At the r2SCAN+rVV10 level, monoclinic TaHfTe4 [C2/m] shows a shear elastic modulus of 22.8 GPa, a Young's modulus E of 54.9 GPa, a transverse contraction ratio of 0.21, a ρ_calc of 8.35 g cm⁻³, a bulk modulus under hydrostatic loading of 28.2 GPa and a universal elastic anisotropy index of 1.5. At the r²SCAN level, orthorhombic Rh3Ti2Zr3 [Immm] shows an enthalpy of formation of -0.6 eV/atom. According to r²SCAN, cubic Co2MnMg3 [Fd-3m] has an elastic constant C11 of 124 GPa, an elastic constant C12 of 25.2 GPa and an elastic constant C44 of 42.7 GPa. According to r²SCAN, tetragonal AlGa5Y2 [I4/mmm] has a bulk resistivity times mean free path along the axis where the product is largest of 10.8 ×10⁻¹⁶ Ω m². According to r2SCAN+rVV10, Na2PHS4 [Pmn21] has an enthalpy of formation of -0.7 eV/atom. According to r²SCAN, cubic Ru4Ca3Ge4 [I-43m] has an average net Bader charge per Ca atom of 1.41 e, an average net Bader charge per Ru atom of -0.69 e and an average net Bader charge per Ge atom of -0.37 e. According to r²SCAN, monoclinic Ga2La4Si5 [P2/m] has an elastic constant C11 of 129 GPa, an elastic constant C12 of 59.4 GPa, an elastic constant C13 of 26.9 GPa, an elastic constant C22 of 139 GPa, an elastic constant C23 of 51.8 GPa and an elastic constant C33 of 132 GPa. According to r2SCAN+rVV10, monoclinic C4H14CoN2O6P2 [C2/c] has a K/G of 3.59, a P-wave velocity VP of 4.05 km/s, a transverse acoustic velocity of 1.83 km/s, a Debye sound velocity vD of 2.06 km/s, a Debye temperature (ΘD) of 293 K and a κ_min of 0.98 W/mK. According to HSE, triclinic SnCsS3 [P-1] has a calculated smallest direct gap of 2.86 eV, a calculated E_gap with SO coupling of 2.72 eV and a calculated min. direct gap (incl. SOC) of 2.86 eV. When it is measured, the band gap is 2.44 eV (triclinic). At the r2SCAN+rVV10 shifted to the HSE06 gap level, triclinic C16H14O4S2 [P-1] shows a threshold energy for direct absorption of 1 per micrometer of 3.87 eV, a calculated absorption onset relative to the band gap of 0.09 eV, a threshold energy for direct absorption of 10 per micrometer of 4.01 eV, a coefficient of direct absorption for 589 nm light of 0.00 per μm and an ideal solar conversion efficiency of a 0.5 micron thick PV cell without phonon-assisted absorption of 0.1 %. At the r²SCAN level, tetragonal Sn4GaZn3Sr2 [P-4m2] shows a bulk resistivity times mean free path along the axis where the product is largest of 185 ×10⁻¹⁶ Ω m². At the r2SCAN + spin-orbit coupling level, BeTe [P-3m1] shows a r2SCAN-calculated gap including spin-orbit effects of 1.96 eV. Measurements on BeTe (zinc blende, F-43m) find a band gap of 2.8 eV (300 K, indirect, optical reflection). At the r2SCAN+U level, monoclinic Li3FeCO7P [P2_1/m] shows an O 2p PDOS per atom integrated over occupied states of 5.0 and a normalized first moment of the occupied O 2p projected density of states about the VBM of -4.65 eV. According to r²SCAN, trigonal Pt2LaCaAs2 [P-3m1] has an average net Bader charge per Ca atom of 1.47 e, an average net Bader charge per La atom of 1.71 e, an average net Bader charge per Pt atom of -1.00 e and an average net Bader charge per As atom of -0.59 e. At the r²SCAN level, Nb4SiC3 MAX phase shows a free-carrier plasma energy without interband screening of 4.18 eV, a minimum Drude plasma frequency over polarization directions of 3.76 eV, a lowest bulk plasmon energy of 22.50 eV, a solar-weighted absorptance of an optically thick sample of 40 %, a visible transmittance T_vis at a film thickness of 10 nm of 19 % and a hyperbolic bandwidth of 0.00 eV. According to r²SCAN, rhombohedral Cu2NiCa [R-3m] has a shortest Ni–Cu bond length of 2.38 Å and a shortest Ca–Cu bond length of 2.81 Å.